scandium trialuminide (Al$_{3}$Sc), type A step (close-packed edge, {100}-type riser) between (111) terraces, L12 structure, unreconstructed, one layer high, from the vicinal (112) surface with terraces 6.7 Å wide, second lowest-energy edge termination in PBEsol at midway chemical potentials, whose least coordinated atom is Al with 7 neighbours, with 0.33 fewer Sc atoms per period than the crystal and its terraces would have / PBEsol (remark: such dipoles came out smaller than the few measured ones) / dipole moment per step-edge period μ$_{step}$ (positive for a work function decrease): 0.246 D
titanium mononitride (TiN) in Fm$\bar{3}$m, A step, running along a close-packed direction and exposing a square microfacet, on N-terminated (111) terraces, unreconstructed, one layer high, from the vicinal (112) surface with terraces 6.9 Å wide, lowest-energy edge termination in PBEsol at midway chemical potentials, whose least coordinated atom is N with 3 neighbours, with 0.33 fewer N atoms per period than the crystal and its terraces would have / PBEsol (remark: such dipoles came out smaller than the few measured ones) / dipole moment per step-edge period μ$_{step}$ (positive for a work function decrease): 0.981 D
tantalum metal (Ta) in Im$\bar{3}$m, [001]-oriented step edge on the (110) face, unreconstructed, one layer high, from the vicinal (310) surface with terraces 4.6 Å wide / PBEsol (remark: such dipoles came out smaller than the few measured ones) / dipole moment per step-edge period μ$_{step}$ (positive for a work function decrease): 0.420 D
nickel monoaluminide (NiAl) in Pm$\bar{3}$m, step along [010] on the Al-terminated (100) surface, unreconstructed, one layer high, from the vicinal (401) surface with terraces 11.4 Å wide, second lowest-energy edge termination in PBEsol at midway chemical potentials, whose least coordinated atom is Al with 6 neighbours, with 0.5 more Al atoms per period than the crystal and its terraces would have / RPBE on rescaled PBEsol geometries (remark: such dipoles came out smaller than the few measured ones) / dipole moment per step-edge period μ$_{step}$ (positive for a work function decrease): -0.111 D
nickel disilicide (NiSi$_{2}$), type A step (close-packed edge, {100}-type riser) between (111) terraces, fluorite structure, unreconstructed, terrace ending in a whole Si-Ni-Si layer, one layer high, from the vicinal (223) surface with terraces 15.4 Å wide, third lowest-energy edge termination in PBEsol at midway chemical potentials, whose least coordinated atom is Ni with 4 neighbours, with 1 fewer Si atom per period than the crystal and its terraces would have / PBEsol (remark: rough, as it depends on the slab's thickness; such dipoles came out smaller than the few measured ones) / dipole moment per step-edge period μ$_{step}$ (positive for a work function decrease): 0.056 D
ruthenium metal (Ru) in P6$_{3}$/mmc, [$\bar{1}$2$\bar{1}$0]-oriented step edge on the (10$\bar{1}$0) face, unreconstructed, terrace ending in a close pair of planes, one layer high, from the vicinal (40-41) surface with terraces 16.9 Å wide, second lowest-energy edge termination in PBEsol, whose least coordinated atom is Ru with 6 neighbours / LDA on rescaled PBEsol geometries (remark: such dipoles came out smaller than the few measured ones) / dipole moment per step-edge period μ$_{step}$ (positive for a work function decrease): 0.284 D
RuAl in Pm-3m, step along [010] on the Al-ended (100) surface, unreconstructed, one layer high, from the vicinal (501) surface with terraces 14.9 Å wide, second lowest-energy edge termination in PBEsol at midway chemical potentials, whose least coordinated atom is Al with 8 neighbours, with 0.5 fewer Al atoms per period than the crystal and its terraces would have / LDA on rescaled PBEsol geometries (remark: such dipoles came out smaller than the few measured ones) / dipole moment per step-edge period μ$_{step}$ (positive for a work function decrease): -0.645 D
Rh in Fm-3m, B step (close-packed, with a triangular microfacet) on the (111) surface, unreconstructed, one layer high, from the vicinal (331) surface with terraces 5.4 Å wide / r2SCAN+rVV10 on rescaled PBEsol geometries (remark: such dipoles came out smaller than the few measured ones) / dipole moment per step-edge period μ$_{step}$ (positive for a work function decrease): 0.175 D
cobalt disilicide (CoSi$_{2}$), open ledge with line direction [11$\bar{2}$] on the (111)-oriented surface, fluorite structure, unreconstructed, terrace ending in a whole Si-Co-Si layer, one layer high, from the vicinal (132) surface with terraces 7.5 Å wide, second lowest-energy edge termination in PBEsol at midway chemical potentials, whose least coordinated atom is Si with 5 neighbours, stoichiometric / PBEsol (remark: such dipoles came out smaller than the few measured ones) / dipole moment per step-edge period μ$_{step}$ (positive for a work function decrease): 0.310 D
aluminum (Al) in Fm$\bar{3}$m, [010]-oriented step edge on the (100) face, unreconstructed, one layer high, from the vicinal (301) surface with terraces 6.0 Å wide / RPBE on rescaled PBEsol geometries (remark: rough, as it depends on the slab's thickness; such dipoles came out smaller than the few measured ones) / dipole moment per step-edge period μ$_{step}$ (positive for a work function decrease): 0.037 D
WSi2, step along [1-10] on the (110) surface, C11b structure, unreconstructed, one layer high, from the vicinal (1 1 -1) surface with terraces 7.8 Å wide, third lowest-energy edge termination in PBEsol at midway chemical potentials, whose least coordinated atom is W with 5 neighbours, with 1 fewer Si atom per period than the crystal and its terraces would have / r2SCAN+rVV10 on rescaled PBEsol geometries (remark: such dipoles came out smaller than the few measured ones) / dipole moment per step-edge period μ$_{step}$ (positive for a work function decrease): 0.370 D
molybdenum (Mo) in Im$\bar{3}$m, [01$\bar{1}$]-oriented step edge, as found on vicinal surfaces inclined toward (111), on the (211) face, unreconstructed, one layer high, from the vicinal (533) surface with terraces 14.4 Å wide / RPBE on rescaled PBEsol geometries (remark: rough, as it depends on the slab's thickness; such dipoles came out smaller than the few measured ones) / dipole moment per step-edge period μ$_{step}$ (positive for a work function decrease): 0.104 D
iridium (Ir) in Fm$\bar{3}$m, [010]-oriented step edge on the (100) face, unreconstructed, one layer high, from the vicinal (301) surface with terraces 5.8 Å wide / PBEsol (remark: such dipoles came out smaller than the few measured ones) / dipole moment per step-edge period μ$_{step}$ (positive for a work function decrease): 0.276 D